DFT results

* ordered Ba0.75Sr0.25Mg2 in No. 156: r²SCAN width of the energy range where the principal components of Re ε differ in sign 0.00 eV, mean interband ε″ (800–2500 nm) 45
* LaZn2Sn2 in No. 139: r²SCAN width of the energy range where the principal components of Re ε differ in sign 0.34 eV, mean interband ε″ (800–2500 nm) 43
* PtTe2 (platinum ditelluride) in No. 63: r2SCAN+rVV10 width of the energy range where the principal components of Re ε differ in sign 0.67 eV, mean interband ε″ (800–2500 nm) 28
* WPd4 in No. 166: r²SCAN width of the energy range where the principal components of Re ε differ in sign 0.00 eV, mean interband ε″ (800–2500 nm) 62